Simulation summary

compound  symmetry  case  functional  remark  result
Sr4Hf3O10  I4/mmm  at 10 GPa  DFT-r2SCAN  -  hole mass (harmonic mean over directions) 1.328 m_e
C5H6IN3O2  P212121  at 2 GPa  HSE06+D3(BJ)  doubtful  hole mass (harmonic mean over directions) 4.910 m_e
Cs2CuBrCl6  I4/mmm  +3% shear strain between [001] and [100]  DFT-r2SCAN  doubtful  hole mass (harmonic mean over directions) 0.692 m_e
W3Se2Te4  P3m1  +1.6% uniaxial strain along [1-100]  r2SCAN+rVV10  -  hole mass (harmonic mean over directions) 0.612 m_e; energy relative to the unstrained cell 2.758 meV/atom; uniaxial stress, positive in tension 2.250 GPa
C2H6Cl5TaTe  Cmc21, orthorhombic  -  r2SCAN+rVV10  -  hole mass (harmonic mean over directions) 1.712 m_e
C4H12I4N2  P-1, triclinic  -  TASK  -  hole mass (harmonic mean over directions) 1.490 m_e
C15H10O2  P-1  -  DFT-r2SCAN  -  hole mass (harmonic mean over directions) 2.272 m_e
KLiTeBr4Cl2  C2, monoclinic  -  DFT-PBEsol  doubtful  hole mass (harmonic mean over directions) 4.092 m_e
lanthanum nickel zinc oxide La2NiZnO6  R-3, rhombohedral  -  DFT-PBEsol  doubtful  hole mass (harmonic mean over directions) 3.196 m_e
As4Se2S3  C2/c, monoclinic  uniaxial strain ε = -3.6% along [100]  r2SCAN+rVV10  -  hole mass (harmonic mean over directions) 0.378 m_e; median energy of the optical transitions 3.907 eV
C10H8N2S2  P21/c, monoclinic  4.5 GPa  rVV10  -  hole mass (harmonic mean over directions) 1.160 m_e
Na3AuS2  R32  on the lattice of Ag3AuS2  DFT (LDA)  -  hole mass (harmonic mean over directions) 1.177 m_e
LaYSiN2O2  P3m1, trigonal  same cell size and shape as LaYCN2O2  LAK  doubtful  hole mass (harmonic mean over directions) 2.380 m_e
In2GaAlP4  R3m  -1.6% biaxial strain in the (0001) plane  DFT-r2SCAN  -  hole mass (harmonic mean over directions) 0.269 m_e; energy relative to the unstrained cell 6.481 meV/atom; mean in-plane stress, positive in tension -2.817 GPa
indium gallium sulfide In3GaS4  P3m1, trigonal  -  rev-vdW-DF2  -  hole mass (harmonic mean over directions) 0.246 m_e
gamma-glycine (C2H5NO2)  -  -  HSE06+D3  doubtful  hole mass (harmonic mean over directions) 5.091 m_e
CsAuS2O8  P-1  -  DFT (LDA)  doubtful  hole mass (harmonic mean over directions) 2.885 m_e
rubidium selenide Rb2Se5  C2/m, monoclinic  same cell size and shape as K2Se5  WC  doubtful: the gap is so narrow that the bands may be inverted  hole mass (harmonic mean over directions) 0.406 m_e
strontium scandium gold oxide Sr2ScAuO6  Fm-3m, cubic  6 GPa  DFT (LDA)  doubtful  hole mass (harmonic mean over directions) 2.177 m_e
IrSbTe  P213  -1% biaxial strain in the (111) plane  DFT-PBEsol  -  hole mass (harmonic mean over directions) 0.268 m_e; energy relative to the unstrained cell 3.690 meV/atom; mean in-plane stress, positive in tension -2.723 GPa
AgPS3  Immm  -  DFT-r2SCAN  doubtful  hole mass (harmonic mean over directions) 1.196 m_e
GeSb4S7  P-3m1, trigonal  under biaxial strain of -0.75% in the (0001) plane  GLLB-SC  -  hole mass (harmonic mean over directions) 0.566 m_e
Zn3S2Te  P63mc, hexagonal  -  GAM  -  hole mass (harmonic mean over directions) 0.345 m_e
calcium palladium sulfide Ca4PdS6  R-3c, rhombohedral  -  DFT (LDA)  doubtful  hole mass (harmonic mean over directions) 0.639 m_e
Cd3STe2  Imm2, orthorhombic  under biaxial strain of -3% in the (001) plane  r2SCAN+rVV10  doubtful  hole mass (harmonic mean over directions) 0.220 m_e
Be2BO3H  R-3c, rhombohedral  under biaxial strain of +1.5% in the (0001) plane  DFT-PBEsol  -  hole mass (harmonic mean over directions) 1.462 m_e; energy relative to the unstrained cell 5.108 meV/atom; mean in-plane stress, positive in tension 5.856 GPa
YAgSSe  P21, monoclinic  8 GPa  LAK  -  hole mass (harmonic mean over directions) 0.508 m_e
Cu2CdSiTe4  Ama2  +6.75% shear strain between [100] and [010]  DFT-r2SCAN  -  hole mass (harmonic mean over directions) 0.221 m_e; energy relative to the unstrained cell 6.191 meV/atom; shear stress 1.040 GPa
MgCd3SeTe3  Amm2, orthorhombic  -  DFT-PBEsol  -  hole mass (harmonic mean over directions) 0.209 m_e
yttrium copper sulfide YCuS2  P3m1, trigonal  -  DFT-r2SCAN  -  hole mass (harmonic mean over directions) 0.545 m_e; energy relative to the C2/m structure 6.71 meV/atom
copper zinc titanium sulfide Cu2ZnTiS4  I-4, tetragonal  -  DFT-HSE06  doubtful  hole mass (harmonic mean over directions) 1.169 m_e
Ag2CaSiS4  Pmn21, orthorhombic  -  DFT-r2SCAN  -  hole mass (harmonic mean over directions) 1.565 m_e